compound	symmetry	case	functional	remark	result
beta-trisilicon tetranitride	-	interstitial hydrogen atom next to a missing nitrogen atom, on the N site with 3 Si neighbours at a mean 1.73 Å, net spin 1 μB at charge +1 and 0 μB at charge 0, in a metastable form at charge +1	DD-r²SCAN	one charge is never the lowest (negative U)	configuration coordinate displacement ΔQ for the +1/0 transition 2.86 amu^½ Å; maximum atomic displacement between charge states +1 and 0 0.35 Å
monoclinic hafnium(IV) oxide	P21/c	interstitial hydrogen atom next to indium incorporated on the hafnium sublattice, net spin 1 μB at charge -1 and 0 μB at charge -2, in a metastable form at charge -1	r²SCAN	one charge is never the lowest (negative U); the pair isn't bound at some charges	configuration coordinate displacement ΔQ for the -1/-2 transition 3.64 amu^½ Å; maximum atomic displacement between charge states -1 and -2 0.51 Å
carbon (C)	Fd-3m	nitrogen-vacancy (NV) center, net spin 1 μB at charge 0 and 2 μB at charge -1	r²SCAN	may be a broken-symmetry spin state	configuration coordinate displacement ΔQ for the 0/-1 transition 0.33 amu^½ Å; maximum atomic displacement between charge states 0 and -1 0.05 Å
wurtzite gallium mononitride	P63mc	zinc incorporated on the gallium sublattice next to lithium incorporated on the gallium sublattice, net spin 1 μB at charge 0 and 2 μB at charge -1, in a metastable form at charge 0	r²SCAN	may be a broken-symmetry spin state	configuration coordinate displacement ΔQ for the 0/-1 transition 0.81 amu^½ Å; maximum atomic displacement between charge states 0 and -1 0.07 Å
wurtzite aluminium nitride	P63mc	osmium incorporated on the aluminum sublattice, net spin 0 μB at charge +1 and 1 μB at charge 0	r²SCAN	-	configuration coordinate displacement ΔQ for the +1/0 transition 1.50 amu^½ Å; maximum atomic displacement between charge states +1 and 0 0.14 Å
interstitial H near the interface of SiO2 with Al0.25Ga0.75N of either polarity	-	2.4 Å into the amorphous SiO2 from interface 1, the metal face, (0001), of Al0.25Ga0.75N against SiO2, bonded to 1 O at charge +1, bonded to 1 Al + 1 Si at charge -1	HSE	one site in one model; a metastable level; the H stays a proton, with its electrons on the stack's own atoms; its depth differs with its charge; this method missed its lab check; includes rebonding	configuration coordinate displacement ΔQ for the 0/-1 transition 24.3 amu^½ Å
interstitial O near the interfaces of HfO2 on an interfacial SiO2 layer on Si(110)	-	1.1 Å into the amorphous HfO2 from interface 3, the second interface of SiO2 with HfO2, bonded to 3 Hf + 1 O at charge 0, bonded to 2 Hf at charge -2	HSE	one site in one model; one charge is only metastable; its depth differs with its charge; this method missed its lab check; includes rebonding	configuration coordinate displacement ΔQ for the -1/-2 transition 15.7 amu^½ Å
corundum (aluminum(III) oxide)	-	bismuth incorporated on the aluminum sublattice, net spin 1 μB at charge +1 and 0 μB at charge 0	HSE	-	configuration coordinate displacement ΔQ for the +1/0 transition 2.18 amu^½ Å; maximum atomic displacement between charge states +1 and 0 0.12 Å
an O vacancy near the interface of orthorhombic HfO2(100) on amorphous Al2O3	-	0.1 Å into the orthorhombic HfO2 from interface 2, at a site bonded to 1 Al + 2 Hf	HSE	one site in one model; this method missed its lab check; includes rebonding	configuration coordinate displacement ΔQ for the +2/0 transition 11.7 amu^½ Å
rutile tin(IV) oxide	-	cobalt incorporated on the tin sublattice, net spin 2 μB at charge +1 and 1 μB at charge 0	r²SCAN	the spin is unsure; one charge would lose its carrier to a band	configuration coordinate displacement ΔQ for the +1/0 transition 1.27 amu^½ Å; maximum atomic displacement between charge states +1 and 0 0.05 Å
rutile titanium(IV) oxide	P42/mnm	ruthenium incorporated on the titanium sublattice, net spin 1 μB at charge +3 and 2 μB at charge +2	DD-r²SCAN	depends on the cell's size	configuration coordinate displacement ΔQ for the +3/+2 transition 1.88 amu^½ Å; maximum atomic displacement between charge states +3 and +2 0.10 Å
indium gallium zinc oxide (InGaZnO4)	P2/m	tungsten incorporated on the indium sublattice next to fluorine incorporated on the oxygen sublattice, with its cations ordered, on the In site with 6 O neighbours at a mean 2.19 Å and the O site with 1 Ga + 3 In neighbours at a mean 2.15 Å, net spin 1 μB at charge +3 and 2 μB at charge +2	DD-r²SCAN	the pair isn't bound at some charges	configuration coordinate displacement ΔQ for the +3/+2 transition 4.35 amu^½ Å; maximum atomic displacement between charge states +3 and +2 0.41 Å